optPBE-vdW gives HfY4N5 (space group I4/m) a density of states within about 0.2 eV of the Fermi level of 0.142 states/eV per atom.
r2SCAN meta-GGA gives the μ-Fe7Ta6 (10-11) surface (slab thickness = 8.2 Å) a density of states within about 0.2 eV of the Fermi level of 0.920 states/eV per atom, a spin polarisation near the Fermi level of -3.51 % and a largest spin moment on one atom of 3.059 μB.
TASK gives Al3ZnCo2 (space group P4/mmm) a density of states within about 0.2 eV of the Fermi level of 0.247 states/eV per atom, a spin polarisation near the Fermi level of 33.90 % and a largest spin moment on one atom of 0.686 μB.
r2SCAN meta-GGA predicts that the InAgKCl6 (100) surface (space group C2) (slab thickness = 10.4 Å) has a density of states within about 0.2 eV of the Fermi level of 0.564 states/eV per atom.
DFT-LDA predicts that a slab model of the (001) surface of Ni2Mo (ca. 11 Å thick) has a density of states within about 0.2 eV of the Fermi level of 1.042 states/eV per atom.
r2SCAN meta-GGA gives FeCoNi3 (space group Cmcm) a density of states within about 0.2 eV of the Fermi level of 0.628 states/eV per atom, a spin polarisation near the Fermi level of -57.23 % and a largest spin moment on one atom of 3.087 μB.
HSEsol+SOC predicts that the InCuPtHf (110) surface (space group F-43m) (slab thickness = 9.1 Å) (remark: doubtful) has a density of states within about 0.2 eV of the Fermi level of 0.334 states/eV per atom.
r2SCAN meta-GGA predicts that the (100) surface of SrAgGe3 (space group I4mm) (9.1 Å film) (remark: doubtful) has a density of states within about 0.2 eV of the Fermi level of 0.257 states/eV per atom.
DFT (PBEsol) gives the Al3RhRu3Ti (110) surface (space group P4mm) (slab thickness = 10.6 Å) a density of states within about 0.2 eV of the Fermi level of 0.816 states/eV per atom.
r2SCAN meta-GGA predicts that the Mo2WO6 (100) surface (space group P42/mnm) (slab thickness = 4.9 Å) has a density of states within about 0.2 eV of the Fermi level of 0.528 states/eV per atom.
r2SCAN meta-GGA gives Co7Fe (space group P-6m2) a density of states within about 0.2 eV of the Fermi level of 0.738 states/eV per atom, a spin polarisation near the Fermi level of -66.16 % and a largest spin moment on one atom of 2.811 μB.
HSE06 hybrid DFT predicts that the CuAg4 (001) surface (space group Cmcm) (slab thickness = 4.0 Å) (remark: doubtful: the k-mesh, or the interpolation on it, may be too coarse) has a density of states within about 0.2 eV of the Fermi level of 0.337 states/eV per atom.
DFT-LDA gives CuPt4 (space group I4/m) a density of states within about 0.2 eV of the Fermi level of 1.289 states/eV per atom.
DFT-LDA gives the In3Sc2La (101) surface (space group P4/mmm) (slab thickness = 10.3 Å) a density of states within about 0.2 eV of the Fermi level of 0.970 states/eV per atom.
rVV10 gives a sheet of NbMo3S8 (space group Cm) (2 layers) a density of states within about 0.2 eV of the Fermi level of 0.332 states/eV per atom.
r2SCAN+SOC gives the (100) surface of Ti2Pd2In (space group P4/mbm) (11.0 Å film) a density of states within about 0.2 eV of the Fermi level of 1.029 states/eV per atom.
r2SCAN meta-GGA gives the CuYBC (100) surface (space group P4/nmm) (slab thickness = 3.5 Å) (remark: doubtful) a density of states within about 0.2 eV of the Fermi level of 0.386 states/eV per atom.
r2SCAN meta-GGA gives the Sn3RhLa (100) surface (space group I4mm) (slab thickness = 7.1 Å) (remark: doubtful) a density of states within about 0.2 eV of the Fermi level of 0.486 states/eV per atom.
HISS predicts that the ZnCr4C2P (11-20) surface (space group P-6m2) (slab thickness = 5.7 Å) has a density of states within about 0.2 eV of the Fermi level of 0.180 states/eV per atom, a spin polarisation near the Fermi level of 33.91 % and a largest spin moment on one atom of 2.900 μB.
r2SCAN meta-GGA gives the GaHf2C (11-20) surface (space group P63/mmc) (slab thickness = 6.5 Å) a density of states within about 0.2 eV of the Fermi level of 0.605 states/eV per atom.
DFT (PBEsol) gives the (100) surface of YScAs (space group P4/nmm) (8.1 Å film) a density of states within about 0.2 eV of the Fermi level of 1.107 states/eV per atom.
r2SCAN meta-GGA predicts that WV (space group P4/nmm) has a density of states within about 0.2 eV of the Fermi level of 0.870 states/eV per atom and a mean Fermi velocity of 5.002 10⁵ m/s.
DFT (PBEsol) gives the NiMoAs (10-10) surface (space group P-62m) (slab thickness = 20.6 Å) a density of states within about 0.2 eV of the Fermi level of 0.751 states/eV per atom.
DFT (PBEsol) predicts that the W5Ta4Ti (101) surface (space group P4/mmm) (slab thickness = 9.4 Å) has a density of states within about 0.2 eV of the Fermi level of 0.854 states/eV per atom.